Crystal & Symmetry & System & expt. & Method & Remark & Result \\
\hline
Pt2Si & I4/mmm, no. 139 & - & - & r2SCAN & - & density of states within about 0.4 eV of the Fermi level 0.252 states/eV per atom \\
Pt2S2SeTe & P1 & - & - & optB88-vdW & - & density of states within about 0.4 eV of the Fermi level 0.261 states/eV per atom \\
Al6Zn4AgMg & C2/m, no. 12 & - & - & LDA & - & density of states within about 0.4 eV of the Fermi level 0.318 states/eV per atom \\
Re4S4Te3Se & R3m, no. 160 & - & - & LDA & - & density of states within about 0.4 eV of the Fermi level 0.203 states/eV per atom \\
L12 FePt3 & Pm-3m & - & ordered moment = 3.3 μB (for Fe) & rVV10 & not the ground state & density of states within about 0.4 eV of the Fermi level 1.127 states/eV per atom; spin polarisation near the Fermi level -41.01 %; largest spin moment on one atom 3.130 μB \\
rhombohedral perovskite NiLaO3 & - & - & - & r²SCAN+SOC & - & density of states within about 0.4 eV of the Fermi level 0.121 states/eV per atom; largest spin moment on one atom 0.991 μB; largest orbital moment on one atom, in size 0.045 μB \\
WC-type NbN & P-6m2 & - & - & PBEsol & - & density of states within about 0.4 eV of the Fermi level 0.157 states/eV per atom \\
BaSrBi10 & C2/m & +6.75% shear strain between [010] and [100] & - & PBEsol & - & density of states within about 0.4 eV of the Fermi level 0.521 states/eV per atom; shear stress 0.745 GPa \\
AlGa5Sb4As2 & P3m1, no. 156 & - & - & WC & - & density of states within about 0.4 eV of the Fermi level 0.082 states/eV per atom \\
MoV2Te6 & C2/m, no. 12 & - & - & HSE06 & - & density of states within about 0.4 eV of the Fermi level 0.262 states/eV per atom \\
Re2NiSn3 & Cmmm & - & - & HSE06 & - & density of states within about 0.4 eV of the Fermi level 0.348 states/eV per atom \\
InGa2P2Sb & Cm & - & - & PBEsol & - & density of states within about 0.4 eV of the Fermi level 0.076 states/eV per atom \\